{"formula": "FeGa", "sg": "R-3m", "case": "point defect Sn_Ga (site 1 of 3), 1 of 13 replaced", "xc": "PBEsol", "density of states within about 0.4 eV of the Fermi level [states/eV per atom]": 0.766, "spin polarisation near the Fermi level [%]": -40.03, "net spin moment of the cell [μB]": 23.5, "largest spin moment on one atom [μB]": 2.147}
{"formula": "Y2Sn3Sb", "sg": "I41/amd", "case": "neutral point defect Ne_i, 24-atom host supercell", "xc": "r²SCAN", "density of states within about 0.4 eV of the Fermi level [states/eV per atom]": 0.283}
{"formula": "MgLaCu", "sg": "P-62m", "case": "neutral point defect La_Cu (9-fold site), 27-atom host supercell", "xc": "r²SCAN+SOC", "density of states within about 0.4 eV of the Fermi level [states/eV per atom]": 0.801}
{"formula": "Zr5NiSb3", "sg": "P63/mcm", "xc": "OFR2", "density of states within about 0.4 eV of the Fermi level [states/eV per atom]": 0.665}
{"formula": "MoInO4", "sg": "Cmmm", "case": "(0 1 0) face, 13.6 Å thick film", "xc": "rVV10", "work function [eV]": 4.78}
{"formula": "PdAu2Cu2Zn2", "sg": "C2/m", "case": "point defect Hg_Zn, 1 of 8 replaced", "xc": "BEEF-vdW", "density of states within about 0.4 eV of the Fermi level [states/eV per atom]": 0.301}
{"formula": "HfZr2", "sg": "P6/mmm", "case": "(10-10) face, 12.9 Å thick film", "xc": "PBEsol", "surface energy [J/m2]": 2.14}
{"formula": "Fr4RbBr5", "sg": "Immm", "case": "(0 1 0) face, 10.9 Å thick film", "xc": "HSE06", "calculated band gap [eV]": 4.93}
{"formula": "MgNi2P2", "sg": "I4/mmm", "case": "point defect Fe_Ni, 1 of 10 replaced", "xc": "HSE06", "density of states within about 0.4 eV of the Fermi level [states/eV per atom]": 0.298}
{"formula": "Ta2Ge", "sg": "I4/mcm", "case": "neutral point defect V_Ge, 24-site supercell, μ_Ta at the Ta-rich limit", "xc": "PBEsol", "defect formation energy [eV]": 1.31}
{"formula": "orthorhombic ZnSiN2", "sg": "Pna21", "case": "Co substituting for Zn, 1 in 8", "xc": "PBEsol+DMFT", "largest lasting moment of a d shell in the paramagnet [μB]": 2.805, "largest instantaneous moment of a d shell [μB]": 2.843}
{"formula": "Al21Si2P10As9", "sg": "P3", "case": "long dopant–dopant distance", "xc": "HSE06", "calculated widest gap near the Fermi level [eV]": 1.813, "calculated gap between filled and empty levels [eV]": 0.000}
{"formula": "Fr2WOCl5", "sg": "I4mm", "case": "(1 0 0) face, 10.7 Å thick film", "xc": "r²SCAN+rVV10", "density of states within about 0.2 eV of the Fermi level [states/eV per atom]": 0.519}
{"formula": "LaIrPdGa2", "sg": "P4/nmm", "case": "neutral point defect V_Ga (5-fold site), 30-atom host supercell", "xc": "mBEEF", "density of states within about 0.4 eV of the Fermi level [states/eV per atom]": 0.608}
{"formula": "CrCo5Ga4", "sg": "P4/mmm", "xc": "PBEsol+DMFT", "largest lasting moment of a d shell in the paramagnet [μB]": 1.825, "largest instantaneous moment of a d shell [μB]": 2.615}
{"formula": "Ba2AgCu", "sg": "P-1", "case": "neutral point defect V_Ba (7-fold site), 32-atom simulation cell, with respect to the elemental phases", "xc": "PET-OMat-S (machine-learned potential)", "defect formation energy [eV]": 1.32}
{"formula": "WMn2", "sg": "P63/mmc", "case": "point defect Mg_Mn (site 1 of 2), 1 of 24 replaced", "xc": "HSE06", "remark": "doubtful: the cells may differ in a second way, such as a distortion that only some of them made, so their differences needn't come from the stated change", "density of states within about 0.4 eV of the Fermi level [states/eV per atom]": 0.784}
{"formula": "Pd2AsTe", "sg": "P21/c", "case": "(1 0 0) face, 8.1 Å thick film", "xc": "PBEsol", "density of states within about 0.2 eV of the Fermi level [states/eV per atom]": 0.439}
{"formula": "Nb4Pd3PtGe4", "sg": "Pm", "xc": "r²SCAN", "volume [Å³/atom]": 15.9}
{"formula": "V3Mo5N8", "sg": "P-3m1", "case": "neutral vanadium on the Mo site (site 2 of 3), 32-atom simulation cell, with respect to the elemental phases", "xc": "HSE06", "remark": "doubtful: it includes the strain energy of another functional's geometry", "defect formation energy [eV]": -1.30}
{"formula": "YTaN2O", "sg": "Pnma", "case": "(1 0 0) face, 11.4 Å thick film", "xc": "HSE06", "electron affinity [eV]": 2.91}
{"formula": "HfAuIn", "sg": "F-43m", "case": "Cd substituting for Au, 1 in 16", "xc": "PET-OMat-S (machine-learned potential)", "substitution energy [eV]": 2.09}
{"formula": "Ir2Co", "sg": "I4/mmm", "xc": "SevenNet-l3i5 (machine-learned potential)", "energy of formation [eV/atom]": -0.03}
{"formula": "Ta2O5", "sg": "Cmcm", "case": "neutral point defect V_Ta, 42-atom host supercell", "xc": "HSE06", "calculated gap between filled and empty levels [eV]": 2.228, "net spin moment of the cell [μB]": 1, "largest spin moment on one atom [μB]": 0.525}
{"formula": "Pd2AgCuIn", "sg": "R3m", "case": "(11-20) surface, 8.7 Å film", "xc": "r²SCAN", "shortest distance between two atoms [Å]": 2.445}
{"formula": "Mn2HfWO8", "sg": "Cmmm", "case": "(0 1 0) face, 7.0 Å thick film", "xc": "HSEsol", "remark": "not the ground state", "largest spin moment on one atom [μB]": 3.498}
{"formula": "Ba3SrAs", "sg": "R-3m", "xc": "r²SCAN", "lattice constant a [Å]": 9.264, "lattice constant c [Å]": 11.30}
{"formula": "In3Ga4P7", "sg": "R3m", "case": "neutral point defect P_Ga (site 1 of 4), 42-atom host supercell", "xc": "r²SCAN", "mean outward shift of the defect site's first shell of neighbours [Å]": 0.047, "largest shift of a host atom [Å]": 0.164}
{"formula": "Hg3STe2", "sg": "Cmc21", "case": "(010) surface, 3.8 Å film", "xc": "HSE06", "calculated smallest direct gap [eV]": 1.666}
{"formula": "MnAl3", "sg": "Fmmm", "xc": "optB86b-vdW", "density of states within about 0.4 eV of the Fermi level [states/eV per atom]": 0.441, "spin polarisation near the Fermi level [%]": -5.93, "largest spin moment on one atom [μB]": 1.793}
{"formula": "Na2Te3Mo3O16", "sg": "C2", "case": "neutral point defect Na_i, 24-atom host supercell", "xc": "MN15", "calculated gap between filled and empty levels [eV]": 3.530, "net spin moment of the cell [μB]": 1, "largest spin moment on one atom [μB]": 0.733}
{"formula": "ScHf2N3", "sg": "P-3m1", "case": "point defect Zr_Hf, 1 of 8 replaced", "xc": "HSE06", "density of states within about 0.4 eV of the Fermi level [states/eV per atom]": 0.226}